DFT results

r2SCAN+rVV10//rev-vdW-DF2 gives the elementary step CH$_3$OH* ⟶ CH$_3$O* + H* on a Rh(211) surface precovered with hexafluoroacetylacetonate at 1.7 nm⁻² (1.78 nm² cell, hfac: hexafluoroacetylacetonate) (remark: not checked against measurements; the layer has a lower arrangement that the search missed; the search may have missed a lower arrangement of the layer; the slab's lower magnetic state isn't used) a ΔE$_r$ (each adsorbed species calculated separately) of -0.15 eV.
optB88-vdW//rev-vdW-DF2 predicts that the surface step RuH* + H* → Ru* + H$_2$* on RuAl(110) terminated by both Al and Ru (remark: this method puts whole depositions too far uphill) has a ΔE$_r$ (each adsorbed species calculated separately) of 0.16 eV.
optB88-vdW//rev-vdW-DF2 gives scission of surface-bound PtO(CH$_2$CHCH$_2$) into surface-bound PtO and CH$_2$CHCH$_2$ on Pt(111) (remark: this method puts whole depositions too far uphill) a ΔE$_r$ (each adsorbed species calculated separately) of -0.20 eV.
optB88-vdW//rev-vdW-DF2 gives the reaction Al(MeCp)(CH3)2* → Al(CH3)2* + (MeCp)* on Al-terminated D023-ZrAl3(110) (remark: this method puts whole depositions too far uphill) a ΔE$_r$ (each adsorbed species calculated separately) of -0.21 eV.
RPBE//rev-vdW-DF2 gives H$_2$* splitting into 2 H* on Ru(0001) precovered with 3.1 Me-amd per nm² (1.59 nm² cell, Me-amd: N,N'-dimethylacetamidinate) (remark: not checked against measurements; an adsorbed state may be short-lived) a ΔE$_r$ (each adsorbed species calculated separately) of -0.80 eV.
r2SCAN+rVV10//rev-vdW-DF2 predicts that the reaction Ir(hfac)(CO)2* + O* → Ir(CF3C(O)CC(CF3)O)(CO)2* + OH* on Ir(100) (hfac: hexafluoroacetylacetonate) (remark: this method puts whole depositions too far uphill) has a ΔE$_r$ (each adsorbed species calculated separately) of -0.56 eV.